DFT results

an unsupported 12-cation-layer (101) slab cleaved from ferroelectric o-Hf<sub>0.5</sub>Zr<sub>0.5</sub>O<sub>2</sub> (Pca21) (P ∥ c, alt. Hf/Zr planes, F⁻ ads. on (+) face, O swapped for F on (−) face, 1 each per 37 Å²) was studied in r2SCAN+rVV10 (remark: not checked against measurements; the k-mesh can miss a band edge), where its ionization energy at the positive polar face equals 6.92 eV, its ionisation potential at the negatively polarised face equals 7.21 eV, its electron affinity (EA) on the face with positive polarisation charge equals 2.98 eV, its E<sub>ea</sub> (negatively polarised face) equals 3.27 eV and its calculated band gap E<sub>g</sub> (counting any surface states) equals 3.9 eV. an unsupported 8-cation-layer (011) slab cleaved from ferroelectric o-HfO<sub>2</sub> (Pca21) (c-axis polarization, 1 NH<sub>3</sub> added to each side of the slab, in-plane cell area 37 Å²) was studied in r2SCAN+rVV10 (remark: the same calculation in HSE06 missed its lab check; it may have no barrier to the lower form; sensitive to the arrangement of H; only metastable; the k-mesh can miss a band edge), where its bulk-referenced ionization potential of the positively polarized surface equals 5.46 eV and its ionization energy from the bulk VBM at the negative polar surface equals 7.87 eV. an m-ZrO<sub>2</sub> (100) slab in vacuum (P21/c, 6 cation layers) (adsorbate: O as peroxide, atoms added per face per cell: 1, cell area: 28 Å²) was studied in one-shot HSE06 on r2SCAN+rVV10 orbitals and geometries (remark: not checked against measurements; the k-mesh can miss a band edge), where its ionization energy averaged over both surfaces equals 8.10 eV, its electron affinity referenced to the mean vacuum level of the two surfaces equals 3.23 eV and its calculated band gap E<sub>g</sub> (counting any surface states) equals 4.9 eV. Within HSE06 on r2SCAN+rVV10 geometries, an isolated TiO<sub>2</sub>(110) slab of 6 cation layers cleaved from bulk anatase (I41/amd) (clean surface) (remark: not checked against measurements; the k-mesh can miss a band edge) is found to have an ionization energy averaged over both surfaces of 8.09 eV, an electron affinity referenced to the mean vacuum level of the two surfaces of 3.79 eV and a calculated band gap E<sub>g</sub> (counting any surface states) of 4.3 eV. Within HSE06 on r2SCAN+rVV10 geometries, a free-standing (100) film of 6 cation layers cut from θ (C2/m) Al2O3 (indexed on a 11.8 × 2.9 × 5.6 Å cell, at +2% biaxial strain, bare) (remark: not checked against measurements; the k-mesh can miss a band edge) is found to have an ionization energy averaged over both surfaces of 7.80 eV, an electron affinity referenced to the mean vacuum level of the two surfaces of 1.87 eV and a calculated band gap E<sub>g</sub> (counting any surface states) of 5.9 eV. Within one-shot HSE06 on r2SCAN+rVV10 orbitals and geometries, free-standing wz-ZnO(11-20) (bulk space group P6_3mc, thickness of 10 cation layers) (uncapped, lattice free to relax in plane, pre-relaxation areas) (remark: not checked against measurements; the k-mesh can miss a band edge) is found to have an ionization energy averaged over both surfaces of 7.31 eV, an electron affinity referenced to the mean vacuum level of the two surfaces of 4.54 eV and a calculated band gap E<sub>g</sub> (counting any surface states) of 2.8 eV. Within one-shot HSE06 on r2SCAN+rVV10 orbitals and geometries, a free-standing fluorite (Fm-3m) CeO<sub>2</sub>(110) slab with 8 cation layers (2 O per face in a 42 Å² surface unit cell, each replaced with 2 F) (remark: not checked against measurements; the k-mesh can miss a band edge) is found to have an ionization energy averaged over both surfaces of 9.89 eV. Within HSE06 on r2SCAN+rVV10 geometries, a free-standing (110) film of 10 cation layers cut from zinc blende (F-43m) AlN (pristine surface, indexed using lattice parameters 4.4, 4.4 and 4.4 Å) (remark: this method missed its lab check; the k-mesh can miss a band edge) is found to have a mean bulk-based ionization potential (IP) of the top and bottom surfaces of 6.88 eV.